According to LDA, wurtzite-structure AlN containing 4.17 at.% gallium and 4.17 at.% gadolinium relative to total cations (fully relaxed, single Al44Ga2Gd2N48 SQS) has a clamped static relative permittivity perpendicular to the c axis of 8.55 and a static relative permittivity ε_r along c at constant strain of 10.08. At the r2SCAN+rVV10 level, w-GaN with 2.08% P on the anion sublattice (σ = 0, Ga48PN47 supercell) (remark: not checked against measurements) shows a clamped static relative permittivity perpendicular to the c axis of 9.71 and a static relative permittivity ε_r along c at constant strain of 10.73.